Simulation summary

When USc2Tl3Te6 (C2/m) is calculated with r²SCAN+rVV10, the mean Bader basin volume (Tl) is 31.6 Å³, the mean Bader basin volume (Sc) is 12.2 Å³, the mean Bader basin volume (U) is 24.0 Å³ and the mean Bader basin volume (Te) is 41.5 Å³.

We ran r²SCAN on CoMn2Sb (Imm2) and found that its mean Bader basin volume (Mn) is 12.5 Å³, its mean Bader basin volume (Co) is 13.9 Å³ and its mean Bader basin volume (Sb) is 21.7 Å³.

When UInCl6 (R-3) is calculated with r²SCAN+U, the mean Bader basin volume (In) is 31.2 Å³, the mean Bader basin volume (U) is 17.4 Å³ and the mean Bader basin volume (Cl) is 34.4 Å³.

When Al4Ba7Ge9 (Fmm2) is calculated with r²SCAN, the mean Bader basin volume (Ba) is 29.5 Å³, the mean Bader basin volume (Al) is 14.7 Å³ and the mean Bader basin volume (Ge) is 35.3 Å³.

We ran r²SCAN on KBaAsO4 (Pnma) and found that its mean Bader basin volume (K) is 19.5 Å³, its mean Bader basin volume (Ba) is 23.6 Å³, its mean Bader basin volume (As) is 7.7 Å³ and its mean Bader basin volume (O) is 16.8 Å³.

We ran r²SCAN on Cu2Si (I41/amd) and found that its mean Bader basin volume (Cu) is 11.1 Å³ and its mean Bader basin volume (Si) is 13.5 Å³.

When cuprous selenide (P43212) is calculated with r²SCAN, the mean Bader basin volume (Cu) is 13.5 Å³ and the mean Bader basin volume (Se) is 22.0 Å³.

We ran r²SCAN on ReGe2 (C2/m) and found that its mean Bader basin volume (Re) is 17.2 Å³ and its mean Bader basin volume (Ge) is 15.5 Å³.

We ran r²SCAN+rVV10 on C4H8F4MoN2O4Zn (P3121) and found that its mean Bader basin volume (N) is 13.4 Å³, its mean Bader basin volume (H) is 3.3 Å³, its mean Bader basin volume (Zn) is 8.9 Å³, its mean Bader basin volume (Mo) is 8.7 Å³, its mean Bader basin volume (C) is 10.1 Å³ and its mean Bader basin volume (O) is 17.2 Å³.

When Co3U2Si5 (Ibam) is calculated with r²SCAN, the mean Bader basin volume (U) is 19.0 Å³, the mean Bader basin volume (Co) is 13.4 Å³ and the mean Bader basin volume (Si) is 13.9 Å³.

We ran r²SCAN on NpTlRb2O6 (I4/mmm) and found that its mean Bader basin volume (Rb) is 23.3 Å³, its mean Bader basin volume (Tl) is 17.0 Å³, its mean Bader basin volume (Np) is 13.1 Å³ and its mean Bader basin volume (O) is 14.9 Å³.

When lithium tartrate (Cc) is calculated with r²SCAN+rVV10, the mean Bader basin volume (Li) is 3.2 Å³, the mean Bader basin volume (H) is 3.9 Å³, the mean Bader basin volume (C) is 5.4 Å³ and the mean Bader basin volume (O) is 16.6 Å³.

When Mo3Mn2O8 (P63mc) is calculated with r²SCAN+U, the mean Bader basin volume (Mn) is 10.8 Å³, the mean Bader basin volume (Mo) is 10.0 Å³ and the mean Bader basin volume (O) is 12.3 Å³.

When Ni2CoZr8 (I4/mmm) is calculated with r²SCAN, the mean Bader basin volume (Zr) is 19.3 Å³, the mean Bader basin volume (Co) is 24.1 Å³ and the mean Bader basin volume (Ni) is 19.1 Å³.

We ran r²SCAN on Sn2NiLa3 (Pnma) and found that its mean Bader basin volume (La) is 26.7 Å³, its mean Bader basin volume (Ni) is 21.6 Å³ and its mean Bader basin volume (Sn) is 39.0 Å³.

When La7GeBi2N2 (I4/mmm) is calculated with r²SCAN+rVV10, the mean Bader basin volume (La) is 24.3 Å³, the mean Bader basin volume (Ge) is 35.3 Å³, the mean Bader basin volume (Bi) is 49.8 Å³ and the mean Bader basin volume (N) is 14.1 Å³.